Calculated properties

[DFT-r2SCAN] Na2Ag2Br3I [P4/mmm] (remark: doubtful: the cell and its end members may not have kept one structure): mixing enthalpy with respect to Pm-3m Na4Br3I and Pm-3m Ag4Br3I = 17.64 meV per atom